Computed values

compound & system & functional & remark & result \\
\hline
amorphous mixed oxide of indium, gallium and zinc in the atomic proportions 3:2:1 & H atom (neighbours In at 1.77 Å (which has 4 O); nearest O at 2.64 and 2.75 Å) at an O vacancy holding one H (charge -1; as H on metal; the missing O was bonded to 2 In, 1 Ga and 1 Zn; nearest metals Ga at 1.6 Å, In at 2.1 Å, In at 2.2 Å, Zn at 2.9 Å and Zn at 3.0 Å) & DFT (r2SCAN) & such values missed their lab check, which had only other elements; a learned potential made the glass; it may ionize in a larger cell; metals trap two of the electrons, and in HSE06 such forms are almost never as stable as charge +1 & C_Q(²H) 0.051 MHz; EFG tensor asymmetry 0.03 \\
hydrogen-terminated 4H-SiC(0001) with one Si-H bond per top-layer Si atom & etch step (*C)3Si• + FNO(g) → (*C)3SiF + NO(g) (the dangling bond taking F from FNO), 0.98 nm² cell & r²SCAN+rVV10 & on the hexagonally stacked one of this polytype's two terraces & computed electronic band gap of the thin slab prior to the step, with surface states included 1.74 eV; computed band gap E$_g$ of the thin slab after reaction (surface states included, any gas-phase product removed) 2.83 eV \\
initially bare W(110), then modified (added Cl: 14.2 per nm²) & recoil ejection of Cl from the surface, kick along the outward normal to the Cl atom, which has 1 Cl-W bond to the surface and is outermost, 0.85 nm² cell at 0 K & RPBE on r²SCAN geometries & the same calculation in r2SCAN missed its lab check on differences between elements' cohesive energies & energy to remove a neutral Cl atom to infinity without relaxation 3.79 eV \\
cell of 16 SrO formula units in the NaCl structure with 4 Ba substituting for Sr & one quasi-random cell, stress-free, space group P1, pseudocubic axes a ≤ b ≤ c & DFT (PBEsol) & not checked against measurements & lattice parameter a 5.221 Å; b-axis lattice constant 5.222 Å; lattice parameter c 5.225 Å; volume per formula unit 35.61 Å³; largest departure of a unit-cell angle from 90° 0.2 degrees \\